DFT results

| compound | space group | case | functional | remark | result |
|---|---|---|---|---|---|
| gaseous Re(OH)4⁻ | - | triplet, anion of: tetrahydroxorhenium | ωB97M-V//ωB97X-D3(BJ) | a ground state's spin is unsure | ΔE_elec (quintet − triplet) 0.07 eV |
| amorphous InGaZnO4 (cooled at 270 K/ps) | - | Zn atom (bonded to 4 O; to 5 O without the defect; 3.60 Å from the defect) at an O vacancy (charge +2; the missing O was bonded to 1 Ga and 2 Zn; nearest metals Zn at 2.2 Å, Zn at 2.4 Å, Ga at 2.5 Å, Ga at 2.7 Å and Ga at 2.7 Å) | r2SCAN meta-GGA | such values missed their lab check; a learned potential made the glass; includes a lasting rearrangement of the glass | electric quadrupole interaction constant C_Q(⁶⁷Zn) -15.4 MHz; electric-field-gradient (EFG) asymmetry η 0.28 |
| bixbyite In₂O₃ | Ia3̄ | V_In, on the In site with 6 O neighbours at a mean 2.18 Å, net spin 1 μB at charge -2 and 0 μB at charge -3, in a metastable form at charge -2 | r2SCAN meta-GGA | one charge is never the lowest (negative U); this method missed its lab check | (2−/3−) charge transition level above the VBM 1.12 eV; (2−/3−) charge transition level below the CBM 0.55 eV |
| adsorbate-free (111) surface of CoSi₂ with Si/Co/Si as its top three atomic layers | - | C atom (bonded to H and 2 C; one of 5 alike) of intact adsorbed aniline, coverage 0.91 per nm² | PBEsol ΔSCF on r²SCAN+rVV10 geometries | not checked against measurements | C 1s CLS after adding the surface's pre-adsorption work function (ref. C in gas-phase aniline, bonded to H and 2 C, non-H neighbours at 1.39 and 1.39 Å) -0.43 eV |
| Ir(111) surface with a 1/4 ML (2×2) oxygen overlayer in fcc hollow sites | - | C atom (bonded to H, C and 2 Co, and to Ir of the surface) of intact adsorbed dicobalt hexacarbonyl tert-butylacetylene, coverage 0.98 per nm² | PBEsol ΔSCF on r²SCAN+rVV10 geometries | its lab check passed, but had no case like this; at best metastable, as a reacted form is lower | C 1s XPS peak position on a Fermi-referenced binding-energy scale calibrated with one measured line 284.54 eV |
| CHCHCHCHCHCH* + O* → CHCHCHCHCHC* + OH* step on the (111) surface of Rh | - | - | harmonic transition-state theory on RPBE//rev-vdW-DF2 | - | log10 k_fwd (s⁻¹ per site, unit coverages) at 200 °C -0.9; log10 k_fwd (s⁻¹ per site, unit coverages) at 300 °C 1.6; log10 k_fwd (s⁻¹ per site, unit coverages) at 400 °C 3.4; log10 of the reverse rate coefficient in s⁻¹ per surface site at 300 °C, for unit coverages of the reacting species 2.5 |
| adsorbate-free rutile-type TiO₂(110) | - | etch step *OH + *OH → *O + H2O(g) (H2O forming from OH and a neighbouring OH; once the site has reacted with 2 HF), 1.15 nm² cell | r²SCAN+rVV10 | sensitive to the slab's thickness; the initial surface may have a lower form | zero-point correction to the activation barrier -0.10 eV; ZPE(separated products) − ZPE(reactants) -0.08 eV |
| solid In(C4H10NO)(Me)2 (C4H10NO has SMILES CNCCC[O-]) | - | molecular crystal, space group P21, 2 formula units per primitive cell, hypothetical packing copied from the Ga analogue | r²SCAN+rVV10//rev-vdW-DF2 | the same calculation in rev-vdW-DF2 missed its lab check on differences between like compounds; melting and decomposition are ignored; the real compound may be bridged, and far less volatile; a very soft mode may overstate the entropy and pressure | common logarithm of the equilibrium vapor pressure in Pa at 25 °C -4.6; common logarithm of the equilibrium vapor pressure in Pa at 100 °C -0.3; common logarithm of the equilibrium vapor pressure in Pa at 150 °C 1.7; common logarithm of the equilibrium vapor pressure in Pa at 200 °C 3.2; T_sub(P_vap = 1 Torr) 436 K |
| diamond cubic Si | Fd-3m | Sc on Si's site, net spin 1 μB at charge 0 and 0 μB at charge -1 | r2SCAN meta-GGA | this method missed its lab check | (0/−) charge transition level above the VBM 0.19 eV; (0/−) charge transition level below the CBM 0.58 eV |
| zinc-blende Ge₀.₅Si₀.₅ | - | Pb_Ge, ordered model, neutral, 1e20 defects/cm³ | PBEsol (partly with r²SCAN force constants) + T-matrix and Boltzmann transport | the same calculation in r2SCAN missed its lab check; the real, disordered material conducts heat much less well | LTC at 300 K with the defect modelled solely by its mass difference ΔM 42.6 W/m-K; lattice thermal conductivity at 300 K with defect scattering from force-constant changes only 85.3 W/m-K |
| Σ17 (334)[1-10] symmetric tilt grain boundary in rock-salt TiN | - | - | r2SCAN meta-GGA | - | shortest N–N interatomic distance 2.34 Å; minimum N-Ti distance 1.99 Å; shortest Ti–Ti interatomic distance 2.47 Å |
| a-Al₂O₃ with an OH site density of 7.2 sites/nm² | - | reaction GeH4 → GeH3* + H*, 1.11 nm² cell | r²SCAN+rVV10 | one patch of a glass that a learned potential made; the slab has a lower form | dTS(Ge–O) of the bond formed in the reaction 2.00 Å; dTS(H–Al) of the bond formed in the reaction 1.70 Å; dTS(Ge–H) of the bond cleaved in the reaction 1.94 Å; lower bound for the imaginary normal-mode frequency of the first-order saddle point 105 cm^-1 |
| Lu-doped layered hexagonal Al₀.₇₅Sc₀.₂₅N (8.33% of cation sites, layers held flat) | - | stress-free, one quasi-random Al32Sc12Lu4N48 cell | r²SCAN+rVV10 | - | cell volume normalized per cation site 22.18 Å3; c/a lattice parameter ratio 1.254 |
| a-HfO₂ with an OH site density of 6.7 sites/nm² | - | inhibitor layer of ethanethiol (bound by EtSH + OH* → C2H5S* + H2O), 1.19 nm² cell | HSE06-D3(BJ)//r²SCAN+rVV10 | r2SCAN+rVV10 missed its lab check on layers' densities and losses; one patch of a glass that a learned potential made | saturation packing density, limited by available sites or by a loss of over 0.5 eV in energy gain relative to the first molecule 3.3 molecules per nm² |
| bare copper(111) | - | reaction HfCl4 → HfCl3* + Cl* at a full inhibitor layer of (dimethylamino)dimethyl(octyl)silane (bound by SiMe2(nOct)(NMe2) → SiC12H28N* + ½ H2; 1.3 per nm²), 1.48 nm² cell | rev-vdW-DF2//r²SCAN+rVV10 | not checked against measurements; the inhibitors move aside, over an unknown barrier | ΔE_rxn (separated reactants → adsorbed products) -0.46 eV |
| Mo(HF)N adsorbed on the Mo/N-terminated (001) surface of β-Mo₂N | - | - | rev-vdW-DF2 | this method missed its lab check; some starts fell apart, so it may be short-lived | formation energy relative to Mo(s), HF(g), NH₃(g) and H₂(g) 0.59 eV |
| P42/nmc tetragonal ZrO₂ containing 12.5% cerium on the metal sites | - | clamped to the polar phase's (001) plane at -2% biaxial strain, in its own lowest orientation, one quasi-random Zr28Ce4O64 cell | r²SCAN+rVV10 | not checked against measurements | calculated E_gap (counting any defect levels) 2.61 eV |
| amorphous Si3N4 with 4.3 NH2 and 4.3 NH per nm² | - | WOCl4 adsorbed, 1.16 nm² cell, gas at 10 Pa | transition-state theory on r²SCAN+rVV10 | not checked against measurements; includes a surface proton's move; one patch of a glass that a learned potential made; the slab has a lower form | common logarithm of the fraction of sites occupied by the intact molecule at equilibrium at 250 °C, disregarding reactions 0.0 |
| an O dangling bond (backed by two Al) near the interface of amorphous Al2O3 on monolayer MoS2 | - | 1.7 Å into the amorphous Al2O3 from interface 1 | HSE06+D3(BJ) | one site in one model; this method missed its lab check | A_iso(17O) of the atom with the highest spin population, q = 0 -47.3 MHz |
| amorphous InZnO_x (In/Zn = 1/2) | - | Zn atom (bonded to 4 O; 3.05 Å from the defect) at interstitial H (charge -1; as H on metal; nearest metals Zn at 1.5 Å, In at 2.2 Å, Zn at 2.5 Å, In at 2.6 Å and Zn at 2.8 Å) | HSE06 on r²SCAN geometries | such values missed their lab check; a learned potential made the glass; usually not the lowest form at this charge; includes a lasting rearrangement of the glass | electric quadrupole interaction constant C_Q(⁶⁷Zn) 11.5 MHz |
| reaction C2* → 2 C* on Si-terminated HfSi(210) (axes b < c < a) | - | - | harmonic transition-state theory on RPBE//rev-vdW-DF2 | the surface itself rearranges; the saddle has no imaginary mode on a rigid slab; a lower minimum than the products' lies just after the saddle | log10 of the reverse rate coefficient in s⁻¹ per surface site at 300 °C, for unit coverages of the reacting species 12.1 |
| a-SiO₂ with an OH site density of 4.1 sites/nm² | - | reaction O-H* + Zr(NMe2)4 → O-Zr(NMe2)3* + HNMe2 (Zr(NMe2)4 = tetrakis(dimethylamido)zirconium) at a full inhibitor layer of bis(dimethylamino)dimethylsilane (bound by SiMe2(NMe2)2 + H* → SiC4H12N* + C2H7N; 2.1 per nm²), 1.45 nm² cell | optB88-vdW//r²SCAN+rVV10 | not checked against measurements; one patch of a glass that a learned potential made; the slab has a lower form | TS energy relative to separated reactants -0.41 eV; activation energy from the adsorbed state 0.59 eV; ΔE_rxn (separated reactants → adsorbed products) -1.45 eV; net reaction energy with reactants and products at infinite separation -0.95 eV |
| Ge(100) (2×1) reconstructed surface with every dimer atom capped by one H | - | reaction Ge-H* + PCl3 → Ge-Cl* + PHCl2, 1.28 nm² cell, gas at 10 Pa | transition-state theory on rev-vdW-DF2//r²SCAN+rVV10 | this method missed its lab check on sticking probabilities | Arrhenius activation energy Ea with the adsorbed state as initial state, T = 250 °C 0.96 eV; log10 k_fwd (k_fwd in s⁻¹, adsorbed reactant) at 250 °C 3.5; log10 of the reverse rate constant in s⁻¹ at 250 °C -0.9; decadic logarithm of the reaction probability per incident molecule at 250 °C -10.9 |
| CHCCHCCHCO* fragmentation step giving CHCCHCCH* + CO* on an Ru(0001) slab | - | - | harmonic transition-state theory on r²SCAN+rVV10//rev-vdW-DF2 | the same calculation in rev-vdW-DF2 missed its lab check on barriers | base-10 logarithm of the forward reaction rate constant in s⁻¹ at 200 °C 2.2; base-10 logarithm of the forward reaction rate constant in s⁻¹ at 300 °C 4.2; base-10 logarithm of the forward reaction rate constant in s⁻¹ at 400 °C 5.6; log10 of the reverse rate coefficient in s⁻¹ per surface site at 300 °C, for unit coverages of the reacting species -0.1 |
| gas-phase dissociation HfCp2Me2⁺ → HfCp2Me + CH3⁺ | - | - | ωB97M-V//ωB97X-D3(BJ) | not checked against measurements | dissociation energy at 0 K 4.85 eV |
| gas-phase ion-pair formation e⁻ + Al(OiPr)2 → Al(OiPr)⁺ + OiPr⁻ + e⁻ | - | - | r²SCAN-D4//ωB97X-D3(BJ) | not checked against measurements | thermodynamic threshold energy at 0 K 9.53 eV |
| bare Cu2O(111) | - | ordered monolayer of C6H6O (R-OH → RO* + H*, R = phenyl, H* on a surface anion) | r²SCAN+rVV10 on rev-vdW-DF2 geometries | this kind of calculation missed its lab check; a non-stoichiometric surface may be more stable; at one density or more, not every molecule is bonded to the surface; at one density or more, protons moved, so the layer isn't quite the equation's product; at one density or more, includes a rearrangement of the surface | coverage Γ with the lowest energy per adsorbed molecule (3.23 or 4.84) 3.23 molecules/nm² |
| clean Mo(110) vs. a-Si₃N₄, σ(NH₂) = 4.3 nm⁻², σ(NH) = 4.3 nm⁻² | - | initial uptake of MoCl5 after the inhibitor butanal (100 Pa; a full layer wherever it stays), precursor at 10 Pa | transition-state theory on rev-vdW-DF2//r²SCAN+rVV10 (no better than guessing on published processes) | this method missed its lab check on sticking probabilities; first steps on ideal surfaces, not a film's selectivity; one patch of a glass that a learned potential made; the limits are for a further step that takes 1 s or no time; the slab has a lower form; this approach missed its lab check on selectivity; uptake on Mo(110) is rough; uptake on Si3N4 may be too high | lower bound on log10(r_uptake on Mo(110) / r_uptake on Si₃N₄) at 400 °C -8.6; lower bound on log10(r_uptake on Mo(110) / r_uptake on Si₃N₄) at 550 °C -10.3; upper limit of the common logarithm of the uptake rate on Mo(110) divided by that on Si₃N₄, 400 °C -4.9; upper limit of the common logarithm of the uptake rate on Mo(110) divided by that on Si₃N₄, 550 °C -3.9 |
| a-In–Ga–Zn–O with cation ratio In:Ga:Zn = 1:1:4 | - | Zn atom (bonded to 4 O; 3.89 Å from the defect) at an O vacancy (charge +2; the missing O was bonded to 1 In, 1 Ga and 2 Zn; nearest metals Zn at 1.7 Å, Zn at 2.1 Å, Ga at 2.3 Å, In at 2.7 Å and Zn at 3.1 Å) | LAK on r²SCAN geometries | such values missed their lab check; a learned potential made the glass | electric quadrupole interaction constant C_Q(⁶⁷Zn) 24.3 MHz |
| zinc-blende AlAs | F-43m | Si on Al's site, with the pure elements as reservoirs | HSE06 hybrid DFT | not checked against measurements | ΔHf (EF = E_VBM + Eg/2) 1.30 eV; lowest-formation-energy charge state at midgap 1 e; formation energy at the VBM for charge state +1 0.26 eV |
| the gas-phase dissociative ionization e⁻ + SnH3F → SnH2F + H⁺ + 2 e⁻ | - | - | PBE0-D3(BJ)//ωB97X-D3(BJ) | not checked against measurements | thermodynamic threshold energy at 0 K 16.70 eV |
| an isolated pair of neutral Ar and K atoms | - | lowest electronic state found, relative to the separate atoms | scalar-relativistic r²SCAN | not checked against measurements | energy relative to the separated atoms at R = 1.6 Å 14.63 eV; energy relative to the separated atoms at R = 1.8 Å 7.607 eV; energy relative to the separated atoms at R = 2 Å 3.834 eV; energy relative to the separated atoms at R = 2.2 Å 1.893 eV; energy relative to the separated atoms at R = 2.4 Å 0.928 eV; energy relative to the separated atoms at R = 2.6 Å 0.459 eV |